## MgRhTeO6 (space group P-31c), (0001) surface, ending in half a plane of Mg over 3 O
r2SCAN results
scalar surface stress ½ Tr f (positive if tensile): -3.2 N/m

## Sc5Bi4Te(100) (space group No. 87), terminated by half a layer of ScTe over ScBi
r²SCAN+rVV10 results
scalar surface stress ½ Tr f (positive if tensile): 0.8 N/m

## LuNi2Si2 (space group I4/mmm), (101) surface, ending in half a plane of Lu over Ni
r2SCAN results
scalar surface stress ½ Tr f (positive if tensile): 0.6 N/m

## ErPtBi(100) (space group No. 216), terminated by half a layer of Pt over ErBi
r2SCAN results
scalar surface stress ½ Tr f (positive if tensile): 0.3 N/m

## Zr8C2N(110) (space group No. 12), terminated by half a layer of N over Zr
r2SCAN results
scalar surface stress ½ Tr f (positive if tensile): 2.0 N/m

## LaNi2Sn2(001) (space group No. 139), terminated by half a layer of La over Sn
r2SCAN results
scalar surface stress ½ Tr f (positive if tensile): 0.1 N/m

## fergusonite lutetium niobate(010) (space group No. 15), terminated by 2 O over Lu
r2SCAN results
scalar surface stress ½ Tr f (positive if tensile): 1.4 N/m

## P2S7(100) (space group No. 14), terminated by S over S, P, S, S and S
r²SCAN+rVV10 results
scalar surface stress ½ Tr f (positive if tensile): 0.0 N/m

## SmTl3(110) (space group No. 221), terminated by half a layer of Tl over SmTl
r2SCAN results
scalar surface stress ½ Tr f (positive if tensile): 1.0 N/m

## MoN (space group Pm-3m), (110) surface, ending in half a plane of Mo2N2 over MoN
r2SCAN results
scalar surface stress ½ Tr f (positive if tensile): 1.3 N/m

## Mn5Ge2 (space group Ibam), (110) surface, ending in Mn over Ge
r2SCAN results
scalar surface stress ½ Tr f (positive if tensile): 0.0 N/m

## Ba3InSe4Cl(112) (space group No. 140), terminated by half a layer of In2Cl2 over Se
r²SCAN+rVV10 results
scalar surface stress ½ Tr f (positive if tensile): 0.3 N/m

## YbPo (space group Fm-3m), (111) surface, ending in half a plane of Po over Yb
r²SCAN+rVV10 results
scalar surface stress ½ Tr f (positive if tensile): -0.1 N/m

## Rh2WO6(110) (space group No. 136), terminated by O (out of 3 O) over 2 O (out of 3 O) and Rh4W2O6
r2SCAN results
scalar surface stress ½ Tr f (positive if tensile): 1.0 N/m

## Ta4SiC2(130) (space group No. 63), terminated by Si over Ta
r2SCAN results
scalar surface stress ½ Tr f (positive if tensile): 3.8 N/m

## TaNb2B6 (space group P6/mmm), (10-10) surface, ending in half a plane of TaNb2 over 3 B
r2SCAN results
scalar surface stress ½ Tr f (positive if tensile): 3.3 N/m